DFT results

According to DFT-r2SCAN, an H atom (of a hydroxyl; nearest O at 0.981 and 1.94 Å; its O has Zn at 1.95 Å (which has 4 O), Ga at 2.04 Å (5 O), In at 2.62 Å (4 O)) at interstitial H (charge -1; as a hydroxyl; nearest metals Zn at 2.4 Å, Ga at 2.6 Å, Ga at 2.7 Å, Zn at 3.0 Å and Ga at 3.0 Å) in amorphous 1:1:2 indium-gallium-zinc oxide (remark: such values missed their lab check, which had only other elements; a learned potential made the glass; metals trap two of the electrons, and in HSE06 such forms are almost never as stable as charge +1) has a ²H QCC (C_Q) of 0.246 MHz and an EFG asymmetry parameter η of 0.05.

According to harmonic transition-state theory on optB88-vdW//rev-vdW-DF2, the formation of CH3NCH* and an adsorbed hydrogen atom from CH3NCH2* on silicon-terminated C49-type TiSi2(021) (Miller indices for a < c < b) (remark: the same calculation in rev-vdW-DF2 missed its lab check on barriers) has a log10 k_fwd (s⁻¹) at 200 °C of 7.6, a log10 k_fwd (s⁻¹) at 300 °C of 8.5, a log10 k_fwd (s⁻¹) at 400 °C of 9.2, a log10(k_rev/s⁻¹) at 300 °C, per site at unit coverages of 5.8 and a common logarithm of the reaction probability per molecule striking the surface from the gas at 300 °C of 0.0.

At the ωB97M-V/SMD//B3LYP-D4 level, the aqueous cleavage of the Si-O bond of Si(CH3)3-OSiH3 (a cluster model of a low-k organosilicate) by OH⁻ (3 further explicit waters, etchant at 1 mol/L, associative path) (remark: this method missed its lab check; the change with temperature is unreliable) shows a Gibbs free energy of activation ΔG‡ at 80 °C for the greatest climb from the reactants or any previously reached minimum of 82.1 kJ mol⁻¹ and a log10 of the reaction rate per bond in 1/s from the Eyring equation at 80 °C with 1 M etchant of 0.7.

At the scalar-relativistic MP2 level, a free pair of neutral strontium and bismuth atoms (lowest electronic state found, relative to the separate atoms) (remark: not checked against measurements; lacks spin-orbit coupling, which matters here) shows an energy relative to the separated atoms at R = 1.1 Å of 197.7 eV, an energy relative to the separated atoms at R = 1.2 Å of 134.9 eV, an energy relative to the separated atoms at R = 1.3 Å of 93.29 eV, an energy relative to the separated atoms at R = 1.4 Å of 64.98 eV, an energy relative to the separated atoms at R = 1.5 Å of 45.45 eV and an energy relative to the separated atoms at R = 1.6 Å of 31.87 eV.

At the harmonic transition-state theory on r2SCAN+rVV10//rev-vdW-DF2 level, NH3* + O* → NH2* + OH* on Ru(0001) (7.9 O/nm² precoverage) (1.02 nm² cell) (remark: the same calculation in rev-vdW-DF2 missed its lab check on clean surfaces' barriers; no saddle was found on the path) shows a log10(k_rev/s⁻¹) at 300 °C, per site at unit coverages of 10.0.

According to PBEsol on r2SCAN geometries, a Sn atom occupying a Cu lattice site (Sn_Cu) in CuAl2 in I4/mcm (rich limits set by the pure elements or spontaneous vacancies, ignoring other compounds) (remark: not checked against measurements) has a dissolution energy of Sn from bulk Sn (Cu-rich) of 2.01 eV and a dissolution energy of Sn from bulk Sn (Al-rich) of 1.48 eV.

At the r2SCAN+rVV10 level, Mg(EtCp)2 adsorbed on hydroxylated α-Al2O3(0001), with 15.3 bridging OH per nm² (coverage 0.73 per nm², intact) (remark: partly dissociated, with a bond stretched by over 18%) shows an adsorbate charge state from Bader charge analysis (net charge, electron gain negative) of 0.15 e and a vacuum energy level shift on adsorption of 1.81 eV.

According to r2SCAN+rVV10, EtSH adsorbed on bare α-quartz SiO2(0001), closed by siloxane bridges (coverage 0.70 per nm², intact) has an adsorbate charge state from Bader charge analysis (net charge, electron gain negative) of 0.02 e and a vacuum energy level shift on adsorption of 0.12 eV.

According to r2SCAN+rVV10, ZrCl4/Al(111), clean surface (coverage 0.91 per nm², intact) has a slab deformation energy of 0.26 eV, an E_def(adsorbate) of 2.47 eV, an interaction energy between the deformed adsorbate and the deformed surface of -3.80 eV, a change in nonlocal dispersion energy on adsorption of -0.46 eV, a ΔE_ZPE on adsorption of 0.01 eV and a harmonic wavenumber of the highest-frequency adsorbate mode of 356 1/cm.

At the r2SCAN+rVV10 level, a neutral Sb atom on Si's site in 2×1-reconstructed clean Si(001) surface at −1.5% biaxial in-plane strain (2.29 nm² cell) (remark: this method missed its lab check; may include the trapping of the dopant's carrier) shows a ΔE_seg (L9 → L6), <0 favourable of -0.13 eV.

According to DD-RSH-CAM, Li on Si's site in 4H-SiC in P63mc (on the 2a site with 4 C neighbours at a mean 1.88 Å) (remark: a charge may not be stable) has a luminescence band width at room temperature for capture of a hole by the defect with charge -2 of 0.42 eV.

At the rev-vdW-DF2 level, a layer of Br adatoms on the Si-terminated (10-11) surface of hexagonal MoSi2 (1.07 nm² cell) (remark: the surface itself rearranges) shows a work function Φ at 7.5 nm⁻² of 5.25 eV, a Δq_Bader per adsorbate (mean, negative for electron gain) at 7.5 nm⁻² of -0.55 e, a work function Φ at 8.4 nm⁻² of 5.29 eV and a Δq_Bader per adsorbate (mean, negative for electron gain) at 8.4 nm⁻² of -0.56 e.

According to scalar-relativistic r2SCAN, an isolated pair of neutral Ne and Xe atoms (lowest electronic state found, spin-unrestricted) has a ⟨S²⟩(R = 1.1 Å) of 0.00, a ⟨S²⟩(R = 1.2 Å) of 0.00, a ⟨S²⟩(R = 1.3 Å) of 0.00, a ⟨S²⟩(R = 1.4 Å) of 0.00, a ⟨S²⟩(R = 1.5 Å) of 0.00 and a ⟨S²⟩(R = 1.6 Å) of 0.00.

According to HSE06 on r2SCAN+rVV10 geometries, Sc,Ta co-doped antipolar orthorhombic Pbca HfO2 with 3.12% Sc and 3.12% Ta on the cation sites (stress-free, one quasi-random Hf30ScTaO64 cell) (remark: not checked against measurements) has an energy relative to the polar o-phase (Pca2_1) of -13.0 meV per formula unit.

At the transition-state theory on RPBE-D3(0) on r2SCAN+rVV10 geometries level, one molecule of CO2 on a suspended monolayer h-BN membrane lacking one nitrogen atom and the three atoms bonded to it (all 6 pore-rim atoms replaced by oxygen) (remark: not checked against measurements; rough, by a factor of ten or more; no tunnelling) shows a log₁₀ of the per-pore translocation rate in s⁻¹ from gas at 25 °C and 1 bar of -6.7 and a log₁₀ of the per-pore translocation rate in s⁻¹ from gas at 400 °C and 1 bar of 0.0.

According to rev-vdW-DF2//r2SCAN+rVV10, the removal of one surface atom as AgI(g) on initially bare Ag(111), after adsorbing 1.2 I per nm² (0.86 nm² cell) (remark: not checked against measurements; an upper bound) has an energy of removal at the most favourable site found, using surface ligands where any are needed of 3.37 eV.